Computed values

Au1 P1 Se3 Sn1 (P1̄) / r²SCAN+rVV10 / band gap pressure coefficient: -182 meV/GPa / theoretical volume deformation potential of the band gap a_V: 3.16 eV / theoretical slope of the minimum direct gap vs. ln(V/V_0): 2.07 eV / hydrostatic bulk modulus: 17.4 GPa
Hf1 Ni9 Sn2 (P4/mmm) / DFT (r2SCAN) / rigidity modulus: 89.9 GPa / Young's modulus (Y): 233 GPa / Poisson ratio (ν): 0.30 / mass density: 10.4 g cm⁻³ / hydrostatic bulk modulus: 191 GPa / universal anisotropy: 0.47
Ba1 F7 Fe1 Mn1 (P2₁/c) / r²SCAN+U / 44 component of the elastic stiffness tensor in Voigt notation: 28.3 GPa / 55 component of the elastic stiffness tensor in Voigt notation: 28.2 GPa / 66 component of the elastic stiffness tensor in Voigt notation: 12.3 GPa / 15 component of the elastic stiffness tensor in Voigt notation: 9.9 GPa / 25 component of the elastic stiffness tensor in Voigt notation: 5.6 GPa / 35 component of the elastic stiffness tensor in Voigt notation: 1.9 GPa
CuMg2GeSe4 (I-42m) / r²SCAN+rVV10 / ρλ along the worst axis: 149 ×10⁻¹⁶ Ω m²
Ra2AgBr6 (P21/c) / r²SCAN+rVV10 / cell volume per atom: 34.0 Å^3/atom
C₂₄H₂₂Cl₆N₆O₄Zn (C2) / r²SCAN+rVV10 / energy separation ΔE to the next valence band: 0.02 eV
Ga1 S8 Ti4 (F4̄3m) / DFT (r2SCAN) / 11 component of the elastic stiffness tensor in Voigt notation: 113 GPa / 12 component of the elastic stiffness tensor in Voigt notation: 48.4 GPa / 44 component of the elastic stiffness tensor in Voigt notation: 43.5 GPa
delta-ZnAu2(CN)4 (C2/c) / DFT (r2SCAN) / K/μ: 2.99 / speed of sound (longitudinal): 2.61 km/s / shear wave velocity: 1.25 km/s / mean sound velocity v_m: 1.41 km/s / Θ_D: 158 K / κ_L,min: 0.40 W/m-K
Zn1 Zr3 (Pmma) / DFT (r2SCAN) / colour parameter L*: 80 / a* value: 3 / color parameter b*: -1 / CIE 1976 a,b chroma: 3
B3 Cs1 F2 H2 O5 (P2₁/c) / DFT (r2SCAN) / m*_DOS (electrons): 0.57 m0 / electron effective density of states (Nc) at 300 K: 1.1e+19 cm^-3 / E_CB2 − E_CB1: 0.53 eV / effective hole mass: 9.1 m0 / DOS effective mass m*_DOS (holes): 11 m0 / effective density of states in the valence band at 300 K: 9.1e+20 cm^-3
NdNi9Si2 (I41/amd) / DFT (r2SCAN) / colour parameter L*: 85 / a* value: -1 / color parameter b*: 4 / CIE 1976 a,b chroma: 4
Al1 Cl6 Ir1 (C2) / hybrid DFT (HSE06) / theoretical band gap: 3.75 eV
Mg1 Sc3 Zr4 (P1̄) / DFT (r2SCAN) / interband imaginary permittivity ε″ at 0.5 eV: 77 / interband imaginary permittivity ε″ at 0.75 eV: 58 / interband imaginary permittivity ε″ at 1 eV: 47 / interband imaginary permittivity ε″ at 1.25 eV: 35 / interband imaginary permittivity ε″ at 1.5 eV: 27 / interband imaginary permittivity ε″ at 2 eV: 21
Mg1 Ni1 O4 Pd1 (Imma) / hybrid DFT (HSE06) / maximum absolute site-projected moment within Ni spheres: 1.71 Bohr magnetons
Ca2 O6 Sb1 Y1 (R3) / DFT (r2SCAN) / 11 component of the elastic stiffness tensor in Voigt notation: 265 GPa / 12 component of the elastic stiffness tensor in Voigt notation: 116 GPa / 13 component of the elastic stiffness tensor in Voigt notation: 96.0 GPa / 33 component of the elastic stiffness tensor in Voigt notation: 174 GPa / 44 component of the elastic stiffness tensor in Voigt notation: 81.4 GPa / 14 component of the elastic stiffness tensor in Voigt notation: -5.7 GPa
NbV2In (P4/mmm) / DFT (r2SCAN) / intraband plasma frequency: 2.22 eV / RMS Fermi velocity: 2.76 ×10⁵ m/s / ρ·λ: 30.3 ×10⁻¹⁶ Ω m² / minimum plasma frequency: 1.47 eV / maximum plasma frequency: 2.51 eV / ρλ along the most favorable axis: 24.2 ×10⁻¹⁶ Ω m²
Ca2Pd3ZnSi4 (P-4m2) / DFT (r2SCAN) / 11 component of the elastic stiffness tensor in Voigt notation: 164 GPa / 12 component of the elastic stiffness tensor in Voigt notation: 56.2 GPa / 13 component of the elastic stiffness tensor in Voigt notation: 91.1 GPa / 33 component of the elastic stiffness tensor in Voigt notation: 167 GPa / 44 component of the elastic stiffness tensor in Voigt notation: 41.7 GPa / 66 component of the elastic stiffness tensor in Voigt notation: 27.4 GPa
Mn1 S1 Se1 (R3m) / r²SCAN+rVV10 / rigidity modulus: 20.6 GPa / Young's modulus (Y): 51.8 GPa / Poisson ratio (ν): 0.26 / mass density: 4.61 g cm⁻³ / hydrostatic bulk modulus: 30.0 GPa / universal anisotropy: 5.8
AlCl₃·6H₂O (R3̄c) / r²SCAN+rVV10 / E_hull: 0.0 meV atom⁻¹ / atomisation energy per atom: 3.72 eV/atom / mass density: 1.74 g cm⁻³; vs experimental value: density = 1.66 g/cm³ (single crystal)
Pd2ZnAl (P4/mmm) / DFT (r2SCAN) / σ_abs/V for a small spherical nanoparticle in water at λ = 400–700 nm: 39 μm²/μm³ / σ_abs/V for a small spherical nanoparticle in water at λ = 700–1350 nm: 1.5 μm²/μm³
F8 Gd1 Li2 Tm1 (I4̄) / r²SCAN shifted to the HSE06 gap / ordinary refractive index at 589 nm: 1.46 / refractive index at 589 nm for light polarized along c: 1.47
chromium(VI) oxide (P2₁/c) / r²SCAN+rVV10 / formation energy from the elements: -1.62 eV/atom; vs experimental value: CrO3 (Ama2): formation enthalpy = -140 kcal/mol (298 K)
barium digermanate (Cmce) / DFT (r2SCAN) / b-axis electron effective mass: 0.28 m0 / m_e*[100]: 0.29 m0 / effective electron mass in the c direction: 0.47 m0
Cr3 Li4 O8 V1 (P2/m) / r²SCAN+U / theoretical band gap: 1.62 eV